Computed values

According to HSE06, a neutral Ni antisite on the Rh site (Ni_Rh) in intermetallic Mg₃Rh₂NiIn₃ (P-62m, #189) (27-atom cell) has an electronic density of states near the Fermi level (within about 0.4 eV) of 0.366 states/eV per atom.